DFT results

K2MgCoH6 in P-3m1, #164 by r²SCAN -> cell parameter a 5.769 Å, c lattice constant 4.819 Å, density ρ 2.002 g/cc, mean distance to the closest neighbouring atom 1.868 Å, separation of the closest pair of atoms 1.609 Å
Y4ScAs5 in I4/m, Ti substituting for Sc, 1 in 4 by GGA-PBEsol -> substitution energy 1.38 eV
Ni4Cu3In3 in P-3m1, Au substituting for Cu (6-fold site), 1 in 9 by SCAN (remark: doubtful: it includes the strain energy of another functional's geometry) -> substitution energy -0.45 eV
CsRb3Sr4Sb4 in I4mm by r²SCAN -> me* 0.25 m₀
(10-10)-oriented MgLaPd2Ge2 surface in P-3m1, #164, film thickness 7.5 Å by GGA-PBEsol -> electronic DOS in a window of about ±0.2 eV centered on the Fermi energy 0.603 states/eV per atom
(101)-oriented TaCu surface in P4/nmm, #129, film thickness 10.4 Å by HSE03 -> calculated band gap 0.00 eV
Pt2Co5Cu in Cmmm, #65 by HSE (remark: doubtful: it relaxed to a cell whose proportions differ from the given one's by over 8%) -> formation energy per atom -0.32 eV atom⁻¹
Ru4IrCo5 in P3m1, #156 by MACE-MPA-0 (machine-learned potential) -> Hill shear modulus 133.8 GPa, modulus of elasticity (Hill average) 343.4 GPa, elastic constant C11 496.7 GPa, elastic constant C12 180.5 GPa, elastic constant C13 146.1 GPa, elastic constant C33 447.4 GPa
Ti11PbAl4O2 in Pm, #6, well-separated dopants by r²SCAN -> shortest Pb–Pb distance 5.049 Å
Hf2SnS4Se2 in P3m1, #156, Bi on the S site (site 4 of 4), site fraction 1/16 by GGA-PBEsol (remark: doubtful: it includes the strain energy of another functional's geometry) -> substitution energy 3.10 eV
TaZn2Al5 in C2/m, #12, Ni on the Zn site, x_Ni = 25% by r²SCAN -> electronic DOS in a window of about ±0.4 eV centered on the Fermi energy 0.332 states/eV per atom
ZrIrIn5 in P4/mmm, #123, neutral Ir vacancy, calculated in a cell of 28 atoms by HSE -> electronic DOS in a window of about ±0.4 eV centered on the Fermi energy 0.353 states/eV per atom
WMoSSe3 in P21/m, #11, neutral W-on-Mo antisite defect, calculated in a cell of 24 atoms by rVV10 -> calculated maximum bandgap in the neighbourhood of the Fermi energy 0.816 eV, calculated energy separation between the highest filled and lowest empty states 0.816 eV
Sc2Rh4Ag2B in I4/mmm, #139 by r²SCAN -> electronic DOS in a window of about ±0.4 eV centered on the Fermi energy 0.357 states/eV per atom, Hill shear modulus 62.94 GPa, modulus of elasticity (Hill average) 168.1 GPa, elastic constant C11 282.1 GPa, elastic constant C12 81.78 GPa, elastic constant C13 138.4 GPa
Hf5AlSn2 in C2/c, #15, neutral Hf vacancy (15-fold site), 32-atom supercell, referenced to the pure elements by optB86b-vdW (remark: doubtful: it includes the strain energy of another functional's geometry) -> E_f 2.65 eV
(101)-oriented Co8Al surface in I4/mmm, #139, film thickness 9.4 Å by HSE -> calculated band gap 0.00 eV